Computed values

A Ge dopant on a Si site (GeSi) in beta-silicon nitride [P63/m, No. 176] (charge -1, spin 1/2, about Cs symmetry, nucleus: N with 3 Si at 1.74 Å, 3.0 Å from the atom with the most spin) was studied in r2SCAN on HSE06 geometries (remark: this charge is never the stable one), where its ¹⁴N quadrupole coupling constant e²qQ/h equals -2.24 MHz and its Voronoi spin population of the atom equals 0.034 electrons.